[r2SCAN] double perovskite IrMgLa2O6: 2p orbital population per O atom (occupied states) = 4.9, normalized first moment of the occupied O 2p projected density of states about the VBM = -3.85 eV